[r2SCAN+rVV10] parallel bilayer of GeI2 with its upper layer shifted 5/12 of the cell's long diagonal from AbC CaB stacking, sites lettered from the bottom, anions in capitals, AbC AbC is at 1/3 (remark: not checked against measurements): stacking energy relative to AbC AbC = 9.15 meV per unit cell, interlayer gap Δz between the interfacial atomic planes = 3.502 Å
[r²SCAN] a-In-Zn-O (cation ratio In:Zn = 5:1), O atom (bonded to 3 In; 3.63 Å from the defect) at an O vacancy holding two H (charge +2; as one H on metal and a hydroxyl; the missing O was bonded to 2 In and 1 Zn; nearest metals Zn at 1.9 Å, In at 2.3 Å, In at 2.5 Å, Zn at 2.7 Å and In at 3.4 Å) (remark: not checked against measurements; a learned potential made the glass; without the cell's charged background, about 0.2 eV higher per unit of positive charge; with the core hole its sign may differ): O 1s BE shift (initial state only) vs. mean O BE of the defect-free film = 0.27 eV, O 1s BE shift (initial state only, same atom, defective minus pristine) = 0.23 eV
[transition-state theory on r2SCAN+rVV10] a single Ga adatom on bare TiN(100) (remark: this method missed its lab check on barriers): per-path rate constant for hopping in the lowest-barrier direction at 25 °C = 460000 s⁻¹, per-path rate constant for hopping in the lowest-barrier direction at 100 °C = 9.7e+06 s⁻¹, per-path rate constant for hopping in the lowest-barrier direction at 250 °C = 3.1e+08 s⁻¹, per-path rate constant for hopping in the lowest-barrier direction at 400 °C = 2.2e+09 s⁻¹
[LAK on r2SCAN geometries] amorphous indium gallium zinc oxide with an atomic ratio of In:Ga:Zn = 1:1:2, Zn atom (bonded to 3 O; to 4 O without the defect; 2.57 Å from the defect) at an O vacancy with one H 4.3 Å away (charge -1; as H on metal; the missing O was bonded to 2 In and 2 Zn; the metals nearest to the vacant site are In at 1.7 Å, Zn at 1.9 Å, Zn at 2.0 Å, Zn at 2.6 Å and Zn at 3.3 Å) (remark: such values missed their lab check; a learned potential made the glass; it may ionize in a larger cell; metals trap two of the electrons, and in HSE06 such forms are almost never as stable as charge +1; includes a lasting rearrangement of the glass): ⁶⁷Zn quadrupole coupling C_Q (eQV_zz/h) = 57.1 MHz
[HSE06-D3(BJ)//r2SCAN+rVV10 with a CCSD(T) cluster correction] H/Si(110) at a coverage of one H on every top-layer Si atom, etch step (*Si)(*SiH)2Si(OCH3) + HCl(g) → (*Si)(*SiH)SiCl(OCH3) + *SiH2 (HCl breaking the Si-Si chain bond), 1.25 nm² cell (remark: r2SCAN+rVV10 missed its lab check on barriers): energy barrier from the adsorbed reactants to the transition state = 1.84 eV, E(TS) − E(separated reactants) = 1.65 eV, Ea,rev = 1.37 eV, effective barrier (largest energy rise from an earlier to a later state along the pathway) = 1.84 eV
[r2SCAN with half a core hole] amorphous indium gallium zinc oxide with an atomic ratio of In:Ga:Zn = 3:2:1, O atom (neighbours Ga at 1.87 Å (which has 4 O), Ga at 1.93 Å (4 O), In at 2.13 Å (6 O); 1.46 Å from the defect) at an O vacancy (charge +2; the missing O was bonded to 1 In and 2 Ga; nearest metals Ga at 1.7 Å, In at 2.4 Å, Ga at 2.9 Å, Ga at 3.0 Å and In at 3.4 Å) (remark: such values missed their lab check; a learned potential made the glass; includes a lasting rearrangement of the glass): chemical shift of the O K absorption edge onset vs. the same atom with the defect absent = -0.15 eV, change in oxygen K-edge X-ray absorption centroid energy from that of the same atom without the defect = -0.40 eV
[r2SCAN ΔSCF on r2SCAN+rVV10 geometries] uncovered (111) face of rhodium, Co atom (bonded to H and 4 C, and to 3 Rh of the surface) of intact adsorbed CoCp2, coverage 1.01 per nm² (remark: not checked against measurements; partly dissociated, with a bond stretched by over 18%; includes a rearrangement of the slab; about the mean of a spin-split line; less sure for a transition metal in a compound): initial-state part of the Co 2p3/2 shift (relative to Co bonded to 7 C in gaseous CoCp(CO)2, after adding the adsorbate-free surface's work function) = 0.29 eV
[HSE06 at r2SCAN's lattice] zinc-blende GaP (F-43m), O on P's site next to a vacancy of Ga, charge 0, C3v symmetry, local vibrational mode: the 2nd highest of 2, in a phonon gap (remark: its lab check passed, but had no case like this): harmonic frequency calculated in the 64-atom host supercell with one k-point = 295 cm⁻¹
[DFT-LDA] Be/Si co-substituted GaN in the layered hexagonal phase, kept flat, with cation-site fractions of 12.5% and 12.5%, respectively, stress-free, one quasi-random Ga36Be6Si6N48 cell (remark: not checked against measurements): energy relative to the wurtzite phase = 457.2 meV per formula unit
[HSE06 on r2SCAN geometries] amorphous indium gallium zinc oxide with an atomic ratio of In:Ga:Zn = 1:2:1, Ga atom (bonded to 4 O; 2.73 Å from the defect) at interstitial H (charge +1; as a hydroxyl; nearest metals Ga at 2.4 Å, Zn at 2.6 Å, Ga at 2.7 Å, Ga at 3.3 Å and In at 3.4 Å) (remark: such values missed their lab check; a learned potential made the glass): ⁷¹Ga C_Q = 9.5 MHz
[harmonic transition-state theory on RPBE//rev-vdW-DF2] AlI3* → AlI2* + I* on Al/Ni-terminated NiAl(110) with 3.0 EtCp/nm² preadsorbed, 1.64 nm² cell (remark: an adsorbed state may be short-lived; it may split as it lands; the saddle has no imaginary mode on a rigid slab; may be too fast, as any rise to the separated fragments isn't counted): log10 of the forward rate constant in s⁻¹ at 200 °C = -8.9, log10 of the forward rate constant in s⁻¹ at 300 °C = -5.2, log10 of the forward rate constant in s⁻¹ at 400 °C = -2.6
[PBEsol ΔSCF on r2SCAN+rVV10 geometries] Ge(100)-(2×1), with one OH and one H on each dimer, and every OH on the same side of the row, surface Ge atom (bonded to O and 2 Ge, and to O of the adsorbate; 1.6 Å below the adsorbate-free surface's top heavy atom) beside reacted N2O (split into N2 (with no bond to the surface) and O (on Ge)), coverage 0.78 per nm² (remark: a 3p hole stands in for the 3d one; other products may be lower): Ge 3d5/2 binding energy (referenced to the vacuum level of the adsorbate-free surface, calibrated to one measured line) = 34.73 eV, Ge 3d5/2 chemical shift referenced to the substrate's own Ge 3d5/2 line = 0.86 eV